Task: estimate the r2SCAN+rVV10 result for LaGaTe2 (P21/m).
Answer: rms displacement along one axis at 0 K (La) 0.037 Å, rms displacement along one axis at 0 K (Ga) 0.057 Å and rms displacement along one axis at 0 K (Te) 0.039 Å

Task: estimate the r²SCAN result for YAlS3 (Pnma).
Answer: rms displacement along one axis at 0 K (Y) 0.042 Å, rms displacement along one axis at 0 K (Al) 0.054 Å and rms displacement along one axis at 0 K (S) 0.050 Å